Within AM05, Ag₂CdSiSe₄ (Pmn2₁) is found to have a hole effective mass (harmonic mean over directions) of 0.717 m_0.
NaMg₄SbBi₂ (P4/mmm) was studied in r²SCAN, where its mass density equals 4.511 g/cm^3, its mean nearest-neighbour distance equals 3.023 angstrom, its lattice parameter a equals 4.702 angstrom, its length of lattice vector c equals 10.99 angstrom and its average distance from the Na site to its 20 nearest neighbors equals 4.230 angstrom.
InGa₆P₇ (R3m) ((0001) in-plane biaxial strain of -1%) was studied in MACE-MPA-0 (machine-learned potential) (remark: without LO-TO splitting), where its ω_max(Γ) equals 368 cm-1.
Within PET-OMAD-S (machine-learned potential), AgPS₃ (Immm) (remark: without LO-TO splitting) is found to have an ω_max(Γ) of 621 cm-1.
Al5As4Sb (I-4) (+1.6% uniaxial strain along [001], other dimensions held) was studied in r²SCAN, where its theoretical VBM–CBM gap equals 1.7 eV.
Within rVV10, In₂GaTeSe₂ (P3m1) (uniaxial strain ∥ [112̄0]: +1.6%) is found to have a cell volume per atom of 31 Å³ per atom.
GeTe₂ (I4/mmm) was studied in SCAN+rVV10, where its cell volume per atom equals 29 Å³ per atom.
NiSnO₃ (R3̄) was studied in PBEsol+DMFT, where its long-time d-shell moment in the paramagnet (maximum over sites) equals 1.887 Bohr magnetons and its maximum instantaneous local moment of a d shell equals 1.919 Bohr magnetons.
K₃AlP₂ (Ibam) ((001) in-plane biaxial strain of +2.4%) was studied in r²SCAN (remark: without LO-TO splitting), where its ω_max(Γ) equals 366 cm-1.
Within GGA-PBEsol, AuPt2 (P-3m1) is found to have a cell volume per atom of 16 Å³ per atom.
Within SevenNet-0 (machine-learned potential), Al₂Ga₂Sb₃As (P3m1) is found to have a formation enthalpy of -0.2 eV atom⁻¹.
Within MACE-MPA-0 (machine-learned potential), TaMo₂Mn (Immm) is found to have a min. optical phonon freq. at Γ (imag. as negative) of 130.8 cm-1.